Simulation summary

Task: estimate the optB88-vdW result for Sr2YLuAg2Se6 [Cm] (remark: doubtful: it includes the strain energy of another functional's geometry).
Answer: mixing enthalpy with respect to C2/m SrYAgSe3 and C2/m SrLuAgSe3 -0.060 meV atom⁻¹